At the HSE06 on r²SCAN geometries level, an O atom (bonded to 1 In, 2 Ga and 1 Zn; 3.06 Å from the defect) at interstitial H (charge -1; as a hydroxyl; nearest metals Zn at 2.3 Å, Zn at 2.4 Å, Ga at 2.7 Å, Zn at 2.7 Å and Ga at 2.7 Å) in amorphous In-Ga-Zn-O (In:Ga:Zn = 2:2:1) (remark: such values missed their lab check; a learned potential made the glass; the structure isn't a minimum in HSE06; metals trap two of the electrons, and in HSE06 such forms are almost never as stable as charge +1) shows a quadrupole coupling C_Q of ¹⁷O of 2.86 MHz.